Simulation summary

At the r²SCAN with HSE06 band edges level, an Al antisite on the Cd site in rhombohedral Al$_{4}$As$_{4}$CdSe (R3m, #160) shows a (+/0) thermodynamic transition level above the valence band edge of 2.19 eV and a (+/0) thermodynamic transition level below the conduction band edge of 0.04 eV. According to r²SCAN+rVV10 with HSE06 band edges, O on N's site in PbC12N4H10Br2 (P-1) (site 2i at 0.49 0.56 0.47) (remark: further charges may be stable) has a (+/0) thermodynamic transition level above the valence band edge of 0.80 eV and a (+/0) thermodynamic transition level below the conduction band edge of 1.69 eV. According to DFT (r2SCAN), a neutral Ba vacancy defect in trigonal AsBBaO$_{5}$ (P3$_{1}$21, #152) (Ba-rich limit) has a formation energy without structural relaxation of 11.97 eV. At the hybrid DFT (HSE06) level, the (211) surface of Ir3Si7 (Im-3m) (ending in 4 Si over 2 Si, from the bulk band edges) shows an E$_{vac}$ − E$_{CBM}$ of 4.32 eV.